- ordered Sn0.75Ge0.25Te2 (P2/m, no. 10): DFT (LDA) ΔHf -0.1 eV atom⁻¹
- Ru3NbZr2Si3 (Amm2, no. 38): DFT (LDA) ΔHf -0.9 eV atom⁻¹